OSeZr [P2_13, #198], at 600 K
functional: r2SCAN
frequency at which the normalised accumulated lattice thermal conductivity reaches 50%: 63 cm^-1
frequency at which the normalised accumulated lattice thermal conductivity reaches 90%: 144 cm^-1